r²SCAN gives an intermetallic LaCu<sub>3</sub>(101) slab [Pnma] a F adsorption energy (r2SCAN) of -2.333 eV.
r²SCAN predicts that the (101) surface plane of Hf<sub>2</sub>Ta<sub>2</sub>C<sub>3</sub> (hafnium tantalum carbide) [C2/m] (slab: large) has a F adsorption energy (r2SCAN) of -2.336 eV.